DFT results

Ba6CaMg (I4/mmm, No. 139), (100) face, 6.4 Å film | HSE12s (remark: doubtful: it includes the strain energy of another functional's geometry) | surface energy γ 0.29 J/m2
YAlN2 (Pna21, No. 33), (010) face, 10.5 Å film | LDA (remark: doubtful: it includes the strain energy of another functional's geometry) | surface energy γ 1.67 J/m2